{"compound": "rock-salt TiN(001) slab", "system": "4.2 Å film", "method": "r2SCAN", "work function [eV]": 2.6, "experiment": "TiN (Fm-3m): work function = 3.9 eV (device electrode)"}
{"compound": "PdAu(11-20) slab", "space_group": "R-3m", "system": "7.2 Å film", "method": "EAM (force field)", "surface energy [J/m2]": 1.4}
{"compound": "InGaAl4P6", "space_group": "P3m1", "method": "LDA", "hole mass (harmonic mean over directions) [m_e]": 0.360, "shear modulus (Hill average) [GPa]": 46.87, "Young's modulus (Hill average) [GPa]": 118.9, "elastic constant C11 [GPa]": 156.3, "elastic constant C12 [GPa]": 54.07, "elastic constant C13 [GPa]": 44.64}
{"compound": "Ga8PAs7", "space_group": "Pm", "system": "Sn substituting for Ga (site 5 of 8), 12.5% Sn", "method": "PBE", "lattice constant a [Å]": 7.137, "lattice constant b [Å]": 4.113, "lattice constant c [Å]": 13.61, "mean distance from the doped site to its 4 nearest neighbours [Å]": 2.655, "change in volume per atom [%]": 5.233}
{"compound": "SnSi2CGe2(010) slab", "space_group": "Cm", "system": "7.4 Å film", "method": "LDA", "electron affinity [eV]": 4.5}
{"compound": "WMoS2Se2", "space_group": "P-6m2", "system": "arsenic atom occupying a selenium lattice site (As(Se)), 1 in 8", "method": "r2SCAN+D3(BJ)", "substitution energy [eV]": 1.7}
{"compound": "ordered Mg0.5Zn0.5O(11-20) slab", "space_group": "P3m1", "system": "8.2 Å film", "method": "PBEsol", "ionization energy [eV]": 5.8}
{"compound": "Ti2TaNbRu4", "space_group": "P4/mmm", "system": "hafnium atom occupying a tantalum lattice site (Hf(Ta)), 1 in 4", "method": "r2SCAN+SOC", "remark": "doubtful: it includes the strain energy of another functional's geometry", "substitution energy [eV]": -0.9}
{"compound": "ordered Ta0.5Nb0.5C(010) slab", "space_group": "R-3m", "system": "9.4 Å film", "method": "PBE", "density of states within about 0.2 eV of the Fermi level [states/eV per atom]": 0.373}
{"compound": "Sr2PbO4-type Cd2SnO4(010) slab", "system": "5.0 Å film", "method": "HSE06@PBE", "ionization energy [eV]": 6.9}
{"compound": "SiSn", "space_group": "I-4m2", "system": "Ga substituting for Sn (next to 2 Si and 2 Sn), 6.67% Ga", "method": "PBE", "density of states within about 0.4 eV of the Fermi level [states/eV per atom]": 0.151}
{"compound": "ZnS", "space_group": "Cm", "system": "neutral Zn vacancy (site 5 of 5), 30-atom cell, Zn-rich", "method": "PBE", "formation energy [eV]": 4.1}
{"compound": "HfSeTe", "space_group": "Cm", "system": "nanosheet, 2 layers", "method": "r2SCAN+rVV10", "density of states within about 0.2 eV of the Fermi level [states/eV per atom]": 0.118}
{"compound": "tetragonal YOF", "space_group": "P4/nmm", "system": "(100) surface, 5.7 Å film", "method": "PET-OMat-S (machine-learned potential)", "surface energy [J/m2]": 1.1}
{"compound": "Ti5NbN6(100) slab", "space_group": "C2/m", "system": "4.5 Å film", "method": "PBE", "work function [eV]": 2.9}
{"compound": "Cs2SnI6", "space_group": "Fm-3m", "system": "(111) surface, 7.0 Å film", "method": "revPBE+D3(BJ)", "electron affinity [eV]": 5.0}
{"compound": "TiS3", "space_group": "P2_1/m", "system": "nanosheet, 2 layers", "method": "HSE06", "remark": "doubtful: the run may have ended in a false, metastable or unconverged electronic or spin state", "electron affinity [eV]": 4.7}
{"compound": "cubic AlP(110) slab", "system": "17.5 Å film", "method": "PBE", "surface energy [J/m2]": 0.9}
{"compound": "InGa5N6", "space_group": "Cm", "method": "PBEsol", "formation energy [eV/atom]": -0.5}
{"compound": "Hf2ZrTiO8", "space_group": "C222", "method": "PBE", "highest zone-centre vibration of the computed cell [cm⁻¹]": 812.1}
{"compound": "Ga2NP", "space_group": "P3m1", "method": "CHGNet 0.3.0 (machine-learned potential)", "volume [Å³/atom]": 16}
{"compound": "SnSi7", "space_group": "P-43m", "method": "PBE", "theoretical band gap [eV]": 0.2}
{"compound": "ordered TiSi0.75Ge0.25", "space_group": "Fmmm", "system": "scandium atom occupying a titanium lattice site (Sc(Ti)) (site 2 of 2), 1 in 16", "method": "PBEsol", "density of states within about 0.4 eV of the Fermi level [states/eV per atom]": 0.618}
{"compound": "InGaAlAs3", "system": "(11-20) film, about 8 Å thick (on the ordered crystal's own axes), with P for the outermost As", "method": "PBE+D3", "electron affinity [eV]": 4.0}